First-principles data

compound & space group & case & functional & remark & result \\
\hline
an O vacancy near the interface of HfO2 on Ga-terminated GaAs(001) & - & 2.3 Å into the amorphous HfO2 from interface 2, the lower cation-terminated (001) face of GaAs against HfO2, at a site bonded to 3 Hf & HSE06 & one site in one model; the defect moves or rebonds away from this site; a charge may be bound only by the small cell & net spin magnetic moment in charge state +1 1 μB; smallest Hf-Hf interatomic distance across the vacant site (charge state +1) 3.20 Å; maximum Hirshfeld spin moment on a single atom (Hf), charge state +1 0.43 μB \\
near-interfacial B_Si defect with H incorporated in Si4O5N2-on-Si(001) & - & 1.1 Å into the Si from interface 1 & r2SCAN & one site in one model; not checked against measurements & binding energy with respect to atomic H (positive = exothermic binding), q = 0 → 0 3.48 eV; hydrogen binding energy referenced to the free atom for a Fermi level at the silicon valence band edge (positive when bound) 2.96 eV; energy gained on binding a free hydrogen atom when the Fermi level lies at silicon mid-gap 3.33 eV; binding energy relative to an isolated H atom with the Fermi level at the Si conduction band minimum (positive = bound) 2.95 eV \\
rock-salt magnesium monoxide & - & substitutional Sn on the Mg site, net spin 1 μB at charge +1 and 0 μB at charge 0 & DD-r2SCAN & one charge is never the lowest (negative U); such values missed their lab check & E_rel (q = +1, from the q = 0 geometry) 1.47 eV; dimensionless Huang–Rhys coupling constant S for the defect relaxing in charge state +1 from its charge 0 geometry 19; 1D effective phonon energy ħΩ, charge +1, +1/0 CCD 74 meV; E_rel (q = 0, from the q = +1 geometry) 1.51 eV; dimensionless Huang–Rhys coupling constant S for the defect relaxing in charge state 0 from its charge +1 geometry 19; 1D effective phonon energy ħΩ, charge 0, +1/0 CCD 76 meV \\
SiH3SiH2SiH2 adsorbed on the Si-terminated HfSi(210) surface (b < c < a) & - & - & rev-vdW-DF2 & an adsorbate has partly split & Bader charge on the adsorbate (net) -1.01 e; ΔΦ upon adsorption (1 adsorbate per 1.07 nm²) 0.24 eV; harmonic ν_max of the adsorbate 2086 cm⁻¹ \\
ordered inverse spinel dizinc stannate & P4_122 & N interstitial defect & DD-RSH-CAM & a lower state may be missing; the host's gap may be too wide; this method missed its lab check & (3+/2+) CTL above the VBM 2.01 eV; (3+/2+) CTL below the CBM 2.77 eV; (2+/+) CTL above the VBM 2.70 eV; (2+/+) CTL below the CBM 2.08 eV; (+/0) CTL above the VBM 3.41 eV; (+/0) CTL below the CBM 1.37 eV \\
RuTi & Pm-3m & dissolved Rh, rich limits set by the pure elements or spontaneous vacancies, ignoring other compounds & RPBE on r2SCAN geometries & the same calculation in r2SCAN missed its lab check; this route is in doubt & equilibrium activation energy Q for diffusion via Ru vacancies in the Ru-rich limit, measured from its lowest-energy site 6.34 eV; equilibrium activation energy for diffusion by the Ti vacancy mechanism, relative to its most stable site (Ru-rich limit) 5.23 eV; equilibrium activation energy for diffusion by the Ru vacancy mechanism, relative to its most stable site (Ti-rich limit) 4.86 eV; equilibrium activation energy Q for diffusion via Ti vacancies in the Ti-rich limit, measured from its lowest-energy site 9.67 eV \\
near-interface As vacancy complexed with 2 H atoms at Al2O3/cation-terminated In0.5Ga0.5As(001) & - & 2.0 Å into the In0.5Ga0.5As from interface 1, the upper cation-terminated (001) face of In0.5Ga0.5As against Al2O3 & HSE06 & one site in one model; the passivant doesn't stay bonded at the defect; its depth differs with its charge & net spin magnetic moment in charge state +3 0.00 μB \\
isolated In adatom on clean wurtzite ZnO(10-10) & - & - & transition-state theory on HSE06//r2SCAN+rVV10 with r2SCAN+rVV10's prefactor & the same calculation in r2SCAN+rVV10 missed its lab check on barriers; the program warned about an electronic state; only a scale, as the barrier is under 3 kT & hopping rate per path in the easiest direction at 250 °C 9.6e+10 s⁻¹; hopping rate per path in the easiest direction at 400 °C 1.8e+11 s⁻¹ \\
copper (Cu) & Fm-3m & solute Co on the (111) surface, unreconstructed, with the B step (close-packed, with a triangular microfacet), on the vicinal (332) surface with terraces 11.7 Å wide, one Co per 7.6 Å of step, with Co in place of a step-edge Cu atom & PBEsol & - & Δz above the unrelaxed step-edge atoms -0.19 Å; in-plane offset Δx from the unrelaxed step edge in the step-down direction -0.14 Å; nearest Co–Cu separation 2.35 Å \\
MoCl5 on a fluorinated bixbyite Y2O3(111) slab with 3.1 F in bridging sites per nm² & - & coverage 0.52 per nm², intact & RPBE-D3//r2SCAN+rVV10 & not checked against measurements & adsorption energy (negative if bound) -2.76 eV \\
2-atom Nb cluster on α-cristobalite SiO2(101) at 4.9 F nm⁻² & - & lowest form found, unreacted with the surface & HSE06+D3(BJ)//r2SCAN+rVV10 & the same calculation in r2SCAN+rVV10 missed its lab check; rests on an intact structure that is metastable against reacting with the surface; the flat form isn't level & energy gain per atom on clustering of isolated adatoms (positive if clustering is favorable) 1.90 eV; reaction energy for cluster(N) → cluster(N−1) + isolated adatom, all adsorbed 3.79 eV; binding energy per atom relative to free atoms (positive = bound) 2.34 eV \\
bare InAs(110) & - & reaction H2O → OH* + H* (dissociative adsorption), 1.57 nm² cell & r2SCAN+rVV10 & - & new H-As bond length in the product 1.52 Å; new O-In bond length in the product 2.01 Å \\
amorphous Ga-Zn oxide (Ga:Zn = 1:1) & - & O atom (neighbours Ga at 1.83 Å (which has 4 O), Zn at 1.88 Å (3 O), Zn at 1.95 Å (4 O)), defect-free, quenched sample 3, 1 eV broadening, energy scale calibrated to ZnO's measured peak & LAK with a full core hole on r2SCAN geometries & not checked against measurements; a learned potential made the glass & O K-edge σ_abs at peak 1 of 3 0.92 Mb; absolute height of the 2nd of 3 peaks in the oxygen K-edge absorption spectrum 0.94 Mb; O K-edge absorption cross section at the 3rd of 3 peaks 0.44 Mb \\
NH2NH on Rh(211) in the presence of preadsorbed EtCp (1.7 ligands/nm²) & - & 1.78 nm² cell & rev-vdW-DF2 & this method missed its lab check on clean surfaces & ΔEf [NH3(g)/H2(g) reference] 0.57 eV \\
Au & Fm-3m & S on Au's site & PBEsol & it may have changed its form; this method missed its lab check & change in defect formation energy at +2% biaxial strain in the (111) plane, most favorable orientation -86 meV \\
Ru2Al3 & I4/mmm & K migration by the vacancy mechanism, on Ru's site, paired with a vacancy of Ru & optB86b-vdW on r2SCAN geometries & the same calculation in r2SCAN missed its lab check; may not be converged with the cell's size & Ea for diffusion at constant cv 2.15 eV \\
amorphous InGaZnO_x (In/Ga/Zn molar ratio 4/1/1) & - & O atom (neighbours Ga at 1.94 Å (which has 3 O), In at 2.05 Å (4 O), In at 2.30 Å (6 O), In at 2.33 Å (6 O); 3.17 Å from the defect) at an O vacancy holding one H (charge -1; as H on metal; the missing O was bonded to 2 In, 1 Ga and 1 Zn; nearest metals In at 1.7 Å, Ga at 1.8 Å, Zn at 2.3 Å, In at 2.5 Å and Zn at 3.8 Å) & LAK on r2SCAN geometries & such values missed their lab check; a learned potential made the glass; metals trap two of the electrons, and in HSE06 such forms are almost never as stable as charge +1 & oxygen-17 quadrupolar coupling C_Q -4.72 MHz; EFG asymmetry parameter η 0.36 \\
gaseous VOF3 & - & name: trifluorooxovanadium & binary-encounter-Bethe (BEB) theory on G0W0 levels//ωB97X-D3(BJ) & not checked against measurements & kiz (Maxwellian, Te = 2 eV) 2.1e-17 m³/s; kiz (Maxwellian, Te = 3 eV) 3.6e-16 m³/s; kiz (Maxwellian, Te = 5 eV) 4.2e-15 m³/s; kiz (Maxwellian, Te = 10 eV) 3.3e-14 m³/s \\
amorphous In-Zn oxide (In:Zn = 1:5) & - & Zn atom (neighbours O at 1.94, 2.01, 2.08 and 2.10 Å; nearest metal Zn at 2.89 Å; 5.36 Å from the defect) at an O vacancy holding one H (charge 0; as H on metal; the missing O was bonded to 3 In; nearest metals In at 2.1 Å, In at 2.2 Å, In at 2.8 Å, In at 3.5 Å and Zn at 3.6 Å) & LAK on r2SCAN geometries & not checked against measurements; a learned potential made the glass; it may ionize in a larger cell; the isotropic part lacks core polarization; this form is never the stable one in HSE06 & isotropic ⁶⁷Zn hyperfine coupling constant 12.2 MHz; ⁶⁷Zn HFC tensor principal value of least magnitude 11.4 MHz; ⁶⁷Zn hyperfine principal value (intermediate in magnitude) 12.0 MHz; ⁶⁷Zn hyperfine coupling Azz (largest-magnitude principal value) 13.2 MHz \\
amorphous In-Zn mixed oxide with a molar In-to-Zn ratio of 1:2 & - & O atom (bonded to 1 In and 2 Zn; to 2 In and 2 Zn without the defect; 3.00 Å from the defect) at an O vacancy holding one H (charge -1; as H on metal; the missing O was bonded to 4 Zn; nearest metals Zn at 1.7 Å, Zn at 1.7 Å, Zn at 1.9 Å, Zn at 2.3 Å and Zn at 3.2 Å) & r2SCAN & not checked against measurements; a learned potential made the glass; it may ionize in a larger cell; metals trap two of the electrons, and in HSE06 such forms are almost never as stable as charge +1; without the cell's charged background, about 0.2 eV higher per unit of positive charge; with the core hole its sign may differ & initial-state contribution to the O 1s binding energy shift from the average over O atoms in the defect-free film -0.04 eV; initial-state ΔBE(O 1s) vs. the same atom without the defect -0.20 eV \\
hexagonal lanthanum sesquioxide & - & pair made of a vacant O site and substitutional Zr on the La site, charge -2, spin 3/2, on the O site with 4 La at a mean 2.39 Å, about C3v symmetry, nucleus: Zr with 3 O at 2.06 Å, part of the defect, 3.42 Å from the atom with the most spin & PBEsol on HSE06 geometries & - & spin-up minus spin-down electron count in the atom's Voronoi cell 0.365 electrons \\
α-Al2O3(0001) bearing 15.3 bridging OH per nm² (hydroxylated) & - & reaction O-H* + AlH3(NMe3) → O-AlH2(NMe3)* + H2 (first ligand exchange), 1.37 nm² cell & r2SCAN+rVV10 & this method missed its lab check on barriers; a higher saddle may lie on the way & energy barrier relative to the adsorbed reactants 0.69 eV; barrier height measured from the separated reactants -0.48 eV; Ea,rev (from adsorbed products) 1.20 eV \\
TiN(111) surface with a complete O layer in place of the next N layer and H on a third of the O atoms & - & band of the symmetric C-H stretch of CH3 bonded to Si (3 modes per cell) at the reacting site after the step O-H* + SiMe3(NMe2) → O-SiMe3* + HNMe2, 0.9 nm² cell & r2SCAN+rVV10 & such values missed their lab check in r2SCAN+rVV10; an idealized termination; the product may have lower forms & harmonic band position averaged over modes with intensities as weights 3017 cm⁻¹; Morse-corrected vibrational frequency 2890 cm⁻¹; ω_harm (D in place of H) 2167 cm⁻¹ \\
H-terminated Ge(111) (one H per surface Ge atom) & - & etch step (*Ge)3Ge(OCH3) + H2O(g) → (*Ge)2Ge(OCH3)(OH) + *GeH (H2O breaking the Ge-Ge back bond), 1.25 nm² cell & transition-state theory on rev-vdW-DF2//r2SCAN+rVV10 & r2SCAN+rVV10 missed its lab check on barriers & log₁₀[r(1 Torr, 25 °C)/s⁻¹] for reaction from the gas phase (r per free site) -25.5; log₁₀[r(1 Torr, 250 °C)/s⁻¹] for reaction from the gas phase (r per free site) -13.5; log₁₀[r(1 Torr, 600 °C)/s⁻¹] for reaction from the gas phase (r per free site) -7.0; log10 of the elementary-step rate constant in s⁻¹ from the adsorbed state at T = 25 °C -21.0; log10 of the elementary-step rate constant in s⁻¹ from the adsorbed state at T = 250 °C -7.2; log10 of the elementary-step rate constant in s⁻¹ from the adsorbed state at T = 600 °C 0.2 \\